{"compound": "Fe₂PtPdNi₈", "space_group": "P2/m", "system": "ε_biax = +3% in the (001) plane, all other strains zero", "method": "DFT-PBE", "average nearest-neighbor distance ⟨dNN⟩ [Å]": 2.543, "shortest Ni–neighbor distance in the first coordination shell [Å]": 2.523, "longest Ni bond length in the first coordination shell [Å]": 2.774}
{"compound": "HgCdSeTe", "space_group": "Pmm2", "system": "-4.5% biaxial strain in the (010) plane", "method": "DFT (r2SCAN)", "E_strain [meV/atom]": 28.13, "⟨σ∥⟩ (tension positive) [GPa]": -3.001}
{"compound": "TlAuNSb", "space_group": "R3m", "system": "pressure: 3 GPa", "method": "DFT-PBE", "DOS at EF [states/eV per atom]": 0.651, "average electron speed at the Fermi level [10⁵ m/s]": 6.972}
{"compound": "tetrabromostannane (SnBr₄)", "space_group": "P2₁/c", "system": "sheared by +0.75% between the [010] and [001] axes", "method": "r2SCAN+D3(BJ)", "E_strain [meV/atom]": 0.030, "shearing stress (τ) [GPa]": 0.036}
{"compound": "ordered ZnSe₀.₅Te₀.₅", "space_group": "P3m1", "method": "PBE+D3(BJ)", "cell volume per atom [Å³ per atom]": 26}
{"compound": "VTa₂NbO₈", "space_group": "Pmmm", "method": "hybrid DFT (HSE06)", "magnetic moment per atom [μB per atom]": 0.2}
{"compound": "cubic SbRb3", "space_group": "Fm-3m", "method": "DFT (r2SCAN)", "cell volume per atom [Å³ per atom]": 43}
{"compound": "Pb₂TiRuO₆", "space_group": "Pmm2", "method": "DFT-PBE", "density ρ [g/cm^3]": 8.641, "average nearest-neighbor distance ⟨dNN⟩ [Å]": 2.067, "unit-cell parameter a [Å]": 3.950, "unit cell dimension b [Å]": 8.010, "unit-cell parameter c [Å]": 4.004, "avg. NN distance at the Ru site (6 neighbors) [Å]": 2.005}
{"compound": "germanium(II) sulfide (GeS)", "system": "2D form", "method": "DFT-PBE", "conduction band minimum below the vacuum level [eV]": 3.2}
{"compound": "Ni2CoPd", "space_group": "P4/mmm", "method": "EAM (force field)", "cell volume per atom [Å³ per atom]": 12}
{"compound": "Fe2CoGa", "space_group": "P4/mmm", "method": "DFT-PBE", "magnetic moment per atom [μB per atom]": 1.5, "experiment": "Fe2CoGa (L2_1, Fm-3m): saturation moment per atom = 1.27 μB"}
{"compound": "ordered GeS₀.₅Te₀.₅", "space_group": "Cm", "system": "(001) plane strained biaxially by -2%", "method": "GLLB-SC", "remark": "doubtful", "harmonic mean of the directional hole effective masses [m_e]": 0.402}